## clean Cu(111), full inhibitor layer of FC6H4NH2 (bound by FC6H4NH2 → C6H5NF* + ½ H2), 5.4 molecules per nm² in a 1.48 nm² surface cell
r2SCAN+rVV10 results
remark: the full layer is unfavourable at 200 °C and 100 Pa
⟨d(N–Cu)⟩ for bonds to the surface: 2.04 Å
mean Bader charge summed over the atoms of a molecule's largest adsorbed fragment: -0.48 e
supercell dipole moment change from the uninhibited surface, positive when the positive end points to the vacuum: -0.14 e Å